DFT results

| compound | symmetry | system | method | result |
|---|---|---|---|---|
| GaZnCu2Y4 | R-3m | neutral zinc-on-yttrium antisite defect (Zn(Y)) (next to 4 Cu, 3 Ga and 1 Zn), 32 atoms per supercell | r2SCAN+SOC | density of states within about 0.4 eV of the Fermi energy 0.653 states/eV per atom |
| Zn2Au2YMg | P-3m1 | - | HSE06 | density of states within about 0.4 eV of the Fermi energy 0.385 states/eV per atom |
| Ca3Sr2Ba | P4/mmm | - | r2SCAN | density of states within about 0.4 eV of the Fermi energy 1.407 states/eV per atom |
| WNb3Si2C6 | P3m1 | neutral vacant carbon site (Va(C)) (site 1 of 6), 36 atoms per supercell | HSE06 | density of states within about 0.4 eV of the Fermi energy 0.344 states/eV per atom |
| Ti5CuSb2 | I4/mcm | Hf substituting for Ti (6-fold site), 10% Hf | r2SCAN | density of states within about 0.4 eV of the Fermi energy 1.056 states/eV per atom |
| B2 AlCo | - | - | r2SCAN+rVV10 | density of states within about 0.4 eV of the Fermi energy 0.456 states/eV per atom |
| Fe3LiC | Pm-3m | - | r2SCAN | density of states within about 0.4 eV of the Fermi energy 0.712 states/eV per atom; spin polarisation in the vicinity of the Fermi level -59.76 %; largest atomic spin magnetic moment 2.749 μB |
| Pd9AgBi2 | P4/mmm | - | PBEsol | density of states within about 0.4 eV of the Fermi energy 0.648 states/eV per atom |